Simulation summary

An As-on-N substitution (As_N) in La3AlN (R-3m, no. 166) (1-in-7 replacement) was studied in HSE06, where its substitution energy equals 1.81 eV. Within DSH, Li4Sr3Ge2N6 (C2/m, no. 12) is found to have a calculated widest gap near the Fermi level of 4.019 eV and a calculated gap between filled and empty levels of 4.019 eV. a (10-10)-oriented Sc2MnRh3 surface (P-3m1, no. 164) (film thickness 11.5 Å) was studied in HSE06, where its calculated band gap equals 0.00 eV. Within HSE06, CuAlSnSe4 (I-4, no. 82) is found to have a calculated widest gap near the Fermi level of 1.776 eV and a calculated gap between filled and empty levels of 1.776 eV. As measured, CuAlSnSe4 (tetragonal) has a band gap of 1.9 eV. Within HSEsol, Sr4Ni4Sn2SiGe5 (Cm) is found to have a calculated band gap of 0.00 eV. Within r2SCAN, a (100)-oriented Hf4RuRh3 surface (I4/mmm, no. 139) (film thickness 6.8 Å) is found to have a calculated band gap of 0.00 eV. Within r²SCAN+SOC, a (100)-oriented TaNb2C3 surface (P4/nmm, no. 129) (film thickness 4.7 Å) is found to have a calculated band gap of 0.00 eV. Within SevenNet-l3i5 (machine-learned potential), SrCa3Au2O4Cl2 (Pm) is found to have a volume of 20.2 Å³ per atom. Within HSE06, a (001)-oriented SrTeO4 surface (Pbcn, no. 60) (film thickness 7.6 Å) is found to have a surface energy of 0.86 J/m². The (100) surface of Cs2HgSnTe4 (I-42m) (4.5 Å film) was studied in PBEsol, where its ionization energy equals 5.08 eV. Within PBEsol, Cd substituting for Sc in Y2ScRh3 (P4/mmm) (1 in 4) is found to have a density of states within about 0.4 eV of the Fermi level of 0.427 states/eV per atom. Within PET-MAD-S 1.6 (machine-learned potential), MgBe3Po4 (P-43m, no. 215) is found to have a volume of 27.9 Å³ per atom. a (10-10)-oriented Sc3RuPt2 surface (P-3m1, no. 164) (film thickness 7.9 Å) was studied in r2SCAN, where its work function equals 3.54 eV. Within MACE-MPA-0 (machine-learned potential), MgLaAu2Zn2 (P-3m1) is found to have a shear modulus (Hill average) of 25.59 GPa, a Young's modulus (Hill average) of 68.26 GPa, an elastic constant C11 of 122.1 GPa, an elastic constant C12 of 67.18 GPa, an elastic constant C13 of 41.57 GPa and an elastic constant C33 of 88.26 GPa. Within r2SCAN, the (101) surface of Nb5Cr4Al (P4/mmm) (12.2 Å film) is found to have a density of states within about 0.2 eV of the Fermi level of 0.749 states/eV per atom, a spin polarisation near the Fermi level of -16.10 % and a largest spin moment on one atom of 3.604 μB. Within BLYP, a neutral Cu vacancy (V_Cu) in CoCuAl (P3m1, no. 156) (supercell of 27 atoms) is found to have a density of states within about 0.4 eV of the Fermi level of 0.848 states/eV per atom, a spin polarisation near the Fermi level of -45.17 %, a net spin moment of the cell of 9.968 μB and a largest spin moment on one atom of 1.161 μB.